We ran r²SCAN on the Ag_Si defect in diamond cubic elemental silicon in Fd-3m, no. 227 (in its lowest form at each charge) and found that its defect relaxation volume in charge state -2 at EF = E_VBM is 4.0 Å^3, its relaxation volume in charge state -2 with the Fermi level at the conduction band minimum is 9.6 Å^3, its lower bound over defect orientations of the formation energy change per unit tensile biaxial strain in the (001) plane, charge -2, Fermi level at VBM is -106 meV/%, its largest (most positive) strain derivative of the formation energy among defect orientations, (001) biaxial tension, charge state -2, Fermi level at the valence band maximum is 7 meV/%, its lowest slope of formation energy vs. tensile strain among defect orientations, uniaxial stress along [110], charge -2, Fermi level at the valence band maximum is -50 meV/% and its max. dE_f/dε over orientations (uniaxial stress ∥ [110], tensile ε > 0, q = -2, EF = E_VBM) is 3 meV/%. When a vacancy of Al in α-Al2O3 in R-3c (in its lowest form at each charge) is calculated with HSEsol (remark: not checked against measurements), the defect relaxation volume in charge state -2 at EF = E_VBM is 4.7 Å^3 and the relaxation volume in charge state -2 with the Fermi level at the conduction band minimum is -11.2 Å^3. When the Cr_i defect in monoclinic zirconium oxide in P21/c, no. 14 (in the lowest form on its migration path) is calculated with HSE06 (remark: a rival form or path lies close; not checked against measurements), the defect relaxation volume in charge state +3 at EF = E_VBM is 9.0 Å^3 and the relaxation volume in charge state +3 with the Fermi level at the conduction band minimum is 7.3 Å^3. When Se on Si's site next to a vacancy of Si in 4H-SiC in P63mc (in the lowest form on its migration path) is calculated with HSE06 (remark: a rival form or path lies close; not checked against measurements), the defect relaxation volume in charge state +1 at EF = E_VBM is -5.8 Å^3 and the relaxation volume in charge state +1 with the Fermi level at the conduction band minimum is -5.4 Å^3. When Al on Ti's site next to F on O's site in anatase TiO2 in I41/amd (in its lowest form at each charge) is calculated with DD-r2SCAN (remark: not checked against measurements), the defect relaxation volume for q = 0 is -2.7 Å^3, the rate of change of formation energy with (001) in-plane biaxial tensile strain at charge 0 is 24 meV/%, the strain derivative of the defect formation energy for uniaxial stress along [100] (tensile strain positive), charge state 0, minimum over defect orientations is 5 meV/% and the highest slope of formation energy vs. tensile strain among defect orientations, uniaxial stress along [100], charge 0 is 14 meV/%. When Al_Hf-H_i in o-hafnium dioxide in Pca21, no. 29 (in its lowest form at each charge) is calculated with r²SCAN (remark: not checked against measurements), the defect relaxation volume in charge state -2 at EF = E_VBM is 1.9 Å^3, the relaxation volume in charge state -2 with the Fermi level at the conduction band minimum is -1.6 Å^3, the strain derivative of the defect formation energy, dE_f/dε, for biaxial tension in the (001) plane, q = -2, EF at the VBM is 29 meV/% and the strain coefficient of the formation energy for uniaxial stress along [100], tension positive, charge state q = -2, EF = VBM is 1 meV/%. We ran r²SCAN on interstitial P in Cu in Fm-3m (most stable site, P next to 6 Cu, host Cu displaced off the lattice sites) (remark: rough, from a coarse k-mesh) and found that its relaxation volume is 21.9 Å^3. When the P_i defect in cubic nickel monoaluminide in Pm-3m, no. 221 (another low site, P next to 4 Ni and 2 Al, 1.41 Å from the nearest ideal Ni site) is calculated with r²SCAN (remark: rough, from a coarse k-mesh), the relaxation volume is 23.0 Å^3.